- BaGe₂ (barium digermanide) (space group P6₃/mmc, no. 194): r2SCAN heat of formation -0.59 eV atom⁻¹
- TlBi₂InTe₄ (space group R3̄m, no. 166): r2SCAN+rVV10 heat of formation -0.32 eV atom⁻¹
- PaHfRh₂ (space group Fm3̄m, no. 225): r2SCAN heat of formation -0.61 eV atom⁻¹
- Lu₃RhAl₅ (space group P6̄2m, no. 189): r2SCAN heat of formation -0.70 eV atom⁻¹